Computed values

sapphire (Al2O3), P_O defect, net spin 0 μB at charge +3 and 1 μB at charge +2, in a metastable form at charge +3 by HSE06 + one-dimensional multiphonon theory (remark: it has rearranged away from the named sites; one charge is never the lowest (negative U); other routes probably dominate; depends on where the coupling is taken; such values missed their lab check badly, and real capture can be far faster) → direct non-radiative multiphonon capture cross-section for electrons at room temperature, defect initially in charge state +3 4.5e-21 cm², direct non-radiative multiphonon capture cross-section for electrons at 150 K, defect initially in charge state +3 3.9e-21 cm², direct non-radiative multiphonon capture cross-section for electrons at 450 K, defect initially in charge state +3 1.1e-20 cm², electron capture coefficient Cn at room temperature by direct multiphonon capture, initial charge state +3 8.4e-14 cm³/s, thermal activation energy of σn near 300 K, electron capture at q = +3 0.04 eV
α-GaN, Pb_Ga defect, net spin 1 μB at charge 0 and 0 μB at charge -1 by HSE06 + one-dimensional multiphonon theory (remark: such values missed their lab check badly, and real capture can be far faster) → direct non-radiative multiphonon capture cross-section for electrons at room temperature, defect initially in charge state 0 2.9e-15 cm², direct non-radiative multiphonon capture cross-section for electrons at 150 K, defect initially in charge state 0 8.5e-16 cm², direct non-radiative multiphonon capture cross-section for electrons at 450 K, defect initially in charge state 0 5.4e-15 cm², electron capture coefficient Cn at room temperature by direct multiphonon capture, initial charge state 0 7.4e-08 cm³/s, thermal activation energy of σn near 300 K, electron capture at q = 0 0.05 eV
bixbyite In2O3 (Ia-3), S_O defect, net spin 1 μB at charge +1 and 0 μB at charge 0 by HSE06 + one-dimensional multiphonon theory (remark: one charge is never the lowest (negative U); the host also self-traps holes; from an extrapolated curve; such values missed their lab check badly, and real capture can be far faster) → direct NMP hole capture cross section, 300 K, charge state 0 2.2e-15 cm², direct NMP hole capture cross section, 150 K, charge state 0 2.9e-15 cm², direct NMP hole capture cross section, 450 K, charge state 0 1.8e-15 cm², hole capture coefficient Cp at room temperature by direct multiphonon capture, initial charge state 0 1.1e-08 cm³/s, apparent activation energy Eσ for hole capture at charge 0, from the cross-section near 300 K -0.01 eV
4H-SiC, Be_Si defect, on the hexagonal site of Si, net spin 1 μB at charge -1 and 0 μB at charge -2 by HSE06 + one-dimensional multiphonon theory (remark: the carrier changes its orbital on the way; from an extrapolated curve; near or past the s-wave limit, so it only shows fast capture; such values missed their lab check badly, and real capture can be far faster) → direct NMP hole capture cross section, 300 K, charge state -2 9.2e-14 cm², direct NMP hole capture cross section, 150 K, charge state -2 1.6e-13 cm², direct NMP hole capture cross section, 450 K, charge state -2 7.9e-14 cm², hole capture coefficient Cp at room temperature by direct multiphonon capture, initial charge state -2 8.4e-07 cm³/s, apparent activation energy Eσ for hole capture at charge -2, from the cross-section near 300 K -0.01 eV
diamond cubic Si, Ta_Si defect, net spin 1 μB at charge 0 and 2 μB at charge -1 by HSE06 + one-dimensional multiphonon theory (remark: other routes probably dominate; such values missed their lab check badly, and real capture can be far faster) → direct non-radiative multiphonon capture cross-section for electrons at room temperature, defect initially in charge state 0 4.3e-21 cm², direct non-radiative multiphonon capture cross-section for electrons at 150 K, defect initially in charge state 0 2.9e-22 cm², direct non-radiative multiphonon capture cross-section for electrons at 450 K, defect initially in charge state 0 3.7e-20 cm², electron capture coefficient Cn at room temperature by direct multiphonon capture, initial charge state 0 9e-14 cm³/s, thermal activation energy of σn near 300 K, electron capture at q = 0 0.13 eV
InGaZnO4 (P2/m), vacancy of Ga, with its cations ordered, net spin 1 μB at charge 0 and 0 μB at charge -1 by r2SCAN + one-dimensional multiphonon theory with HSE06 coupling (remark: one charge is never the lowest (negative U); the same atoms are lower as another defect; the spin is unsure; the carrier changes its orbital on the way; such values missed their lab check badly, and real capture can be far faster) → direct non-radiative multiphonon capture cross-section for electrons at room temperature, defect initially in charge state 0 5.1e-17 cm²
monoclinic HfO2 (P2_1/c), Au_Hf defect, net spin 1 μB at charge -2 and 0 μB at charge -3 by HSE06 + one-dimensional multiphonon theory (remark: it has rearranged away from the named sites; the carrier changes its orbital on the way; one vibration describes it poorly; the host also self-traps holes; from an extrapolated curve; near or past the s-wave limit, so it only shows fast capture; depends on where the coupling is taken; such values missed their lab check badly, and real capture can be far faster) → direct NMP hole capture cross section, 300 K, charge state -3 8.3e-14 cm², direct NMP hole capture cross section, 150 K, charge state -3 6.3e-14 cm², direct NMP hole capture cross section, 450 K, charge state -3 1.1e-13 cm², hole capture coefficient Cp at room temperature by direct multiphonon capture, initial charge state -3 5.5e-07 cm³/s, apparent activation energy Eσ for hole capture at charge -3, from the cross-section near 300 K 0.02 eV
α-quartz SiO2, C_i defect, net spin 0 μB at charge 0 and 1 μB at charge -1 by r2SCAN + one-dimensional multiphonon theory with HSE06 coupling (remark: one vibration describes it poorly; other routes probably dominate; such values missed their lab check badly, and real capture can be far faster) → direct NMP hole capture cross section, 300 K, charge state -1 1.4e-23 cm²